Calculated properties

r2SCAN+U run on Cr2TcAsO6 in P1 finished: Bader volume averaged over Cr sites = 9.2 Å³, Bader volume averaged over Tc sites = 10.8 Å³, Bader volume averaged over As sites = 12.3 Å³, Bader volume averaged over O sites = 12.1 Å³
r2SCAN meta-GGA run on Ca2PdZn in P21/m finished: Bader volume averaged over Ca sites = 16.1 Å³, Bader volume averaged over Pd sites = 37.0 Å³, Bader volume averaged over Zn sites = 30.4 Å³